First-principles data

Within r2SCAN+rVV10, one Kr atom in amorphous-phase SnO2 (static, min.-energy site, 1 cell, d(center–nearest atom) = 2.28 Å in pristine glass, min. contact d(Kr···O) = 2.65 Å) (remark: a learned potential made the glass) is found to have a maximum guest harmonic frequency in the frozen-host approximation of 180 1/cm, a 2nd highest harmonic frequency of the guest (host atoms fixed) of 120 1/cm and a 3rd highest guest harmonic frequency in the frozen-host approximation of 100 1/cm. Within r2SCAN+rVV10, one H2O molecule in amorphous-phase Hf2Si2O5N2 (saddle-point configuration at one amorphous cell's bottleneck, nearest atom 1.18 Å from the bottleneck center in the gas-free matrix, minimum penetrant–matrix distance H–O 1.79 Å) (remark: a learned potential made the glass; bonds of the glass change; for the intact gas, which may also react with the glass; the gas reacts beyond the saddle) is found to have a maximum guest harmonic frequency in the frozen-host approximation of 3260 1/cm, a 2nd highest harmonic frequency of the guest (host atoms fixed) of 3180 1/cm, a 3rd highest guest harmonic frequency in the frozen-host approximation of 1430 1/cm, a harmonic wavenumber ν̃ of the 4th highest guest mode in a rigid glass matrix of 1010 1/cm, a harmonic wavenumber ν̃ of the 5th highest guest mode in a rigid glass matrix of 960 1/cm and a harmonic wavenumber ν̃ of the 6th highest guest mode in a rigid glass matrix of 620 1/cm. One NH3 molecule in amorphous-phase GeSe2 (static, min.-energy site, 1 cell, d(center–nearest atom) = 1.65 Å in pristine glass, min. contact d(N···Ge) = 2.00 Å) was studied in r2SCAN+rVV10 (remark: a learned potential made the glass; bonds of the glass change), where its harmonic wavenumber ν̃ of the 7th highest guest mode in a rigid glass matrix equals 800 1/cm, its harmonic wavenumber ν̃ of the 8th highest guest mode in a rigid glass matrix equals 760 1/cm, its harmonic wavenumber ν̃ of the 9th highest guest mode in a rigid glass matrix equals 480 1/cm, its harmonic wavenumber ν̃ of the 10th highest guest mode in a rigid glass matrix equals 250 1/cm, its harmonic wavenumber ν̃ of the 11th highest guest mode in a rigid glass matrix equals 210 1/cm and its harmonic wavenumber ν̃ of the 12th highest guest mode in a rigid glass matrix equals 160 1/cm. One Ar atom in amorphous-phase Y2O3 (saddle-point configuration at one amorphous cell's bottleneck, nearest atom 1.71 Å from the bottleneck center in the gas-free matrix, minimum penetrant–matrix distance Ar–O 2.61 Å) was studied in r2SCAN+rVV10 (remark: a learned potential made the glass; bonds of the glass change; a lower path may be missing), where its maximum guest harmonic frequency in the frozen-host approximation equals 300 1/cm and its 2nd highest harmonic frequency of the guest (host atoms fixed) equals 210 1/cm. Within r2SCAN+rVV10, one CH4 molecule in H12Si108 model of a-Si:H with 10% H (at one cell's bottleneck, in a ring of 10 Si atoms, centred 2.05 Å from the nearest atom of the undisturbed glass, closest contact H to Si 1.78 Å, at the transition state) (remark: a learned potential made the glass; bonds of the glass change; a lower path may be missing) is found to have a maximum guest harmonic frequency in the frozen-host approximation of 3150 1/cm, a 2nd highest harmonic frequency of the guest (host atoms fixed) of 3130 1/cm, a 3rd highest guest harmonic frequency in the frozen-host approximation of 2980 1/cm, a harmonic wavenumber ν̃ of the 4th highest guest mode in a rigid glass matrix of 2580 1/cm, a harmonic wavenumber ν̃ of the 5th highest guest mode in a rigid glass matrix of 1510 1/cm and a harmonic wavenumber ν̃ of the 6th highest guest mode in a rigid glass matrix of 1420 1/cm. One N2 molecule in silicon-rich amorphous SiN:H network in which H makes up 13% of the atoms (Si52N56H16 cell) (static, min.-energy site, 1 cell, d(center–nearest atom) = 2.36 Å in pristine glass, min. contact d(N···H) = 2.46 Å) was studied in r2SCAN+rVV10 (remark: the glass is a bond-switching model; for the intact gas, which may also react with the glass), where its maximum guest harmonic frequency in the frozen-host approximation equals 2470 1/cm, its 2nd highest harmonic frequency of the guest (host atoms fixed) equals 170 1/cm, its 3rd highest guest harmonic frequency in the frozen-host approximation equals 140 1/cm, its harmonic wavenumber ν̃ of the 4th highest guest mode in a rigid glass matrix equals 90 1/cm, its harmonic wavenumber ν̃ of the 5th highest guest mode in a rigid glass matrix equals 70 1/cm and its harmonic wavenumber ν̃ of the 6th highest guest mode in a rigid glass matrix equals 60 1/cm. Within r2SCAN+rVV10, one H2O molecule in amorphous TiSi2O6 (at one cell's lowest site, centred 2.14 Å from the nearest atom of the undisturbed glass, closest contact O to Ti 2.24 Å, at rest) (remark: a learned potential made the glass; bonds of the glass change) is found to have a harmonic wavenumber ν̃ of the 7th highest guest mode in a rigid glass matrix of 270 1/cm, a harmonic wavenumber ν̃ of the 8th highest guest mode in a rigid glass matrix of 170 1/cm and a harmonic wavenumber ν̃ of the 9th highest guest mode in a rigid glass matrix of 120 1/cm. Within r2SCAN+rVV10, one Kr atom in amorphous-phase LaAlO3 (saddle-point configuration at one amorphous cell's bottleneck, nearest atom 1.93 Å from the bottleneck center in the gas-free matrix, minimum penetrant–matrix distance Kr–O 2.66 Å) (remark: a learned potential made the glass; bonds of the glass change) is found to have a maximum guest harmonic frequency in the frozen-host approximation of 240 1/cm and a 2nd highest harmonic frequency of the guest (host atoms fixed) of 140 1/cm.